Computed values

monoclinic HfO2(010) between W(110) electrodes with 5.6 more O per nm², W atom (bonded to 10 W at 2.57 to 3.20 Å and 2 Hf at 3.22 to 3.56 Å; 2.0 Å from the defect's centre; in the electrode's outer plane) at an O vacancy (1.9 Å into the monoclinic HfO2(010) from the electrode's outer plane) in a stack | PBEsol ΔSCF on r2SCAN geometries (remark: atoms' shifts narrowly missed their lab check; one small model of the interface) | W 4f core-level shift relative to the same atom in the defect-free structure -0.41 eV | W 4f core-level shift in the initial-state approximation, with respect to the same atom in the absence of the defect -0.42 eV | final-state component of the W 4f CLS vs. the same atom in the defect-free cell 0.01 eV
amorphous oxide with a metal composition of In:Ga:Zn = 2:1:2, In atom (bonded to 5 O; 3.30 Å from the defect) at an O vacancy holding one H (charge +1; as H on metal; the missing O was bonded to 1 In, 1 Ga and 1 Zn; nearest metals Ga at 1.7 Å, In at 2.3 Å, Zn at 2.4 Å, In at 3.3 Å and Zn at 3.3 Å) | r²SCAN (remark: not checked against measurements; a learned potential made the glass; without the cell's charged background, about 0.2 eV higher per unit of positive charge; with the core hole its sign may differ) | In 1s XPS binding energy shift (initial-state approximation) referenced to the mean of all In sites in the defect-free film -0.24 eV | defect-induced initial-state shift in the In 1s binding energy of the same atom -0.04 eV
loss of one Br atom from adsorbed MoO2Br2 to the Mo(321) surface, leaving MoO2Br* and Br*, at a hydrogen precoverage of 10.8 atoms per nm², 1.11 nm² cell | rev-vdW-DF2 (remark: this method missed its lab check on clean surfaces' barriers; it may split as it lands; a ligand has nearly left the adsorbed molecule; the layer rearranges into a higher form than its reference, and a lower one may exist) | Ea from the adsorbed reactant 0.15 eV
the reactant complex of the gas-phase insertion WOF4 + SiHCl → WO(SiHClF)F3, singlet | r2SCAN-D4//ωB97X-D3(BJ) (remark: not checked against measurements) | 298 K enthalpy referenced to the isolated reactants -66.9 kJ mol⁻¹
p(2×2) asymmetric-dimer reconstruction of clean Ge(100), As atom (bonded to 3 H, and to Ge of the surface) of intact adsorbed AsH3, coverage 0.78 per nm² | r2SCAN+rVV10 (remark: at best metastable, as a reacted form is lower) | minimum As–H bond length 1.50 Å | As-H bond length (max) 1.51 Å | adsorbate–substrate bond distance d(As–Ge) 2.53 Å | z coordinate relative to the highest non-hydrogen atom of the slab without adsorbate 1.5 Å
thermal ALD of Cu on Cu(111) with [Cu(iPr-amd)]2 as precursor and NH3 as co-reactant, doses: 10 Pa for 2 s then 100 Pa for 10 s, with 5 s purges, iPr-amd: N,N'-diisopropylacetamidinate | a mean-field microkinetic model on RPBE//rev-vdW-DF2 (worse than guessing on published processes) (remark: this model missed its lab check; the precursor already loosens a ligand as it lands; the model has no sink for the precursor's carbon, so any that stays limits growth; no growth of Cu, with solid C favoured; that may be false, as this functional puts deposition too far uphill) | net GPC (Cu, 400 °C) 0.00 atoms/nm²
amorphous oxide with a metal composition of In:Ga:Zn = 1:4:1, O atom (bonded to 3 Ga; 3.67 Å from the defect) at interstitial H (charge +1; as a hydroxyl; nearest metals Ga at 2.4 Å, In at 2.8 Å, Ga at 2.8 Å, Ga at 3.0 Å and In at 3.1 Å) | r²SCAN (remark: such values missed their lab check; a learned potential made the glass) | ¹⁷O C_Q 4.32 MHz | quadrupolar asymmetry 0.38
CdS (F-43m), in tension along [110], other stresses relaxed | HSE06 on r2SCAN geometries (remark: the same calculation in r2SCAN missed its lab check) | theoretical tensile strength (estimated at the strain of the r2SCAN stress peak) 6.90 GPa
the transition state of the gas-phase abstraction W(CH3)6 + H → W(CH2)(CH3)5 + H2, doublet path | ωB97X-D3(BJ) | magnitude of the imaginary vibrational frequency 1417 cm⁻¹ | total Hirshfeld charge of the reactant 1 fragment 0.03 e | net spin population (α − β) on the first reactant moiety 0.57
gas-phase insertion ScCp2Cl + SiCl2 → Sc(SiCl3)Cp2 | PBE0-D3(BJ)//ωB97X-D3(BJ) (remark: the same calculation in ωB97M-V missed its lab check on transition metals' reaction enthalpies; the bond is only partly broken in the product) | ΔH of reaction at 298 K -122.6 kJ mol⁻¹
zinc-blende CdTe (F-43m), Co on Cd's site, with the pure elements as reservoirs | HSE (remark: a hybrid suits this metal reservoir poorly; not checked against measurements) | defect formation energy with EF halfway between the VBM and CBM 0.22 eV | lowest-formation-energy charge state at midgap 0.00 e | E_form at the VBM (q = 0) 0.22 eV
near-interface Ge vacancy in SiO2/Si0.75Ge0.25(110) (Si0.75Ge0.25 pseudomorphic to Si), 2.8 Å into the Si0.75Ge0.25 from interface 1, at a site bonded to 4 Si, Fermi level at the VBM of Si0.75Ge0.25, against Ge | r²SCAN (remark: one site in one model; a nearby site is lower; a lower state of another sort isn't counted; not checked against measurements) | formation energy for a defect charge of +1 4.38 eV | formation energy for a defect charge of -2 4.73 eV